DFT results

According to r2SCAN+rVV10, GaAlO3 [Pm-3m] has a D(E) averaged from about 0.2 eV below to about 0.2 eV above EF of 0.353 states/eV per atom.

According to PBEsol, InNaO [P4/mmm] (+2.4% biaxial strain parallel to (001)) has a D(E) averaged from about 0.2 eV below to about 0.2 eV above EF of 0.227 states/eV per atom, an average vF of 5.332 10⁵ m/s, an E_strained − E_unstrained of 5.018 meV/atom and a half-trace of the in-plane stress tensor (compression negative) of 1.990 GPa.

At the PBE level, In4NPSb2 [R3m] (under 1 GPa pressure) shows a D(E) averaged from about 0.2 eV below to about 0.2 eV above EF of 0.177 states/eV per atom.

At the PBEsol level, B1 GaAs shows a D(E) averaged from about 0.2 eV below to about 0.2 eV above EF of 0.543 states/eV per atom, an average vF of 9.713 10⁵ m/s and an energy difference ΔE with respect to the zincblende phase of 267.6 meV/atom.

At the r2SCAN level, Sc3Tl [Pm-3m] shows a D(E) averaged from about 0.2 eV below to about 0.2 eV above EF of 1.957 states/eV per atom, an average vF of 1.616 10⁵ m/s, a shear modulus (VRH average) of 27.11 GPa, a polycrystalline Young's modulus (Hill) of 71.26 GPa, a stiffness matrix element C11 of 89.94 GPa and a stiffness matrix element C12 of 51.02 GPa.

At the PBE level, SrZn2Sb2 [P-3m1] (under 2 GPa pressure) shows a D(E) averaged from about 0.2 eV below to about 0.2 eV above EF of 0.041 states/eV per atom.

At the PBE level, cubic NiO (-1.2% biaxial strain parallel to (001)) (remark: not the ground state; doubtful) shows a D(E) averaged from about 0.2 eV below to about 0.2 eV above EF of 0.703 states/eV per atom, an average vF of 3.133 10⁵ m/s, a largest atomic spin magnetic moment of 1.305 μB and an E_strained − E_unstrained of 1.262 meV/atom. When unstrained NiO (Fm-3m) is measured, the ordered moment is 2 μB (for Ni, bulk).

According to PBE, ZrCo2 [Fd-3m] has a D(E) averaged from about 0.2 eV below to about 0.2 eV above EF of 1.233 states/eV per atom.

According to PBEsol+D3, Si5C3 [Pm] (under 12 GPa pressure) has a D(E) averaged from about 0.2 eV below to about 0.2 eV above EF of 0.233 states/eV per atom.

At the PBEsol level, Co2ZrSi2 [I4/mmm] (+2.25% shear deformation between [100] and [001]) shows a D(E) averaged from about 0.2 eV below to about 0.2 eV above EF of 0.517 states/eV per atom, an E_strained − E_unstrained of 2.560 meV/atom and a shear stress τ of 2.779 GPa.

According to PBEsol, Bi3Sb2Te5 [R-3m] (under 3 GPa pressure) has a D(E) averaged from about 0.2 eV below to about 0.2 eV above EF of 0.518 states/eV per atom.

According to PBEsol, InNbS4 [R-3m] (under 10 GPa pressure) (remark: doubtful) has a D(E) averaged from about 0.2 eV below to about 0.2 eV above EF of 0.478 states/eV per atom.